DFT results

Crystal & Space group & Functional & Remark & Result \\
\hline
CrZr2AsSe4 & C2/m & r²SCAN+rVV10 & the magnetic order is undecided & largest local moment 2.91 μB; saturation magnetization 0.00 T; abs(P(E$_{F}$)) 0.00 %; magnetic energy difference ΔE = E$_{other}$ − E$_{FM}$ (lowest-energy other order) -2 meV per magnetic atom \\
Mg$_{11}$Ni$_{2}$Mn$_{7}$Ge$_{10}$O$_{40}$ & R$\bar{3}$m, rhombohedral & r²SCANh & - & computed smallest valence-to-conduction band separation at the same k-point 2.18 eV; theoretical density 4.91 g/cc; formation energy ΔE$_{cp}$ relative to the most competing phases 10 meV/atom \\
TiVMoSe$_{5}$ & Pmn2$_{1}$, orthorhombic & r²SCAN+rVV10 & - & theoretical density 5.99 g/cc; formation energy ΔE$_{cp}$ relative to the most competing phases 132 meV/atom; cohesive energy of the solid 4.59 eV per atom; density of states at the Fermi level 0.30 per eV per atom \\
Ti5C2S & Pmmn & DFT-r2SCAN & - & volume 14 Å^3/atom \\
Cu$_{3}$ZrO$_{5}$ & P$\bar{1}$, triclinic & DFT-r2SCAN & - & theoretical density 5.91 g/cc; formation energy ΔE$_{cp}$ relative to the most competing phases 204 meV/atom; cohesive energy of the solid 5.07 eV per atom \\
Cu$_{3}$PSe$_{2}$S$_{2}$ & Pmn2$_{1}$, orthorhombic & DFT-r2SCAN & - & magnetization M 0.0 μB/atom \\
Ti$_{8}$RuCu$_{2}$Te & P$\bar{1}$, triclinic & HSE06+D3 & - & computed band gap 0.0 eV \\
Ga7Ge2 & C2/m & DFT-r2SCAN & - & heat of formation 0.0 eV per atom \\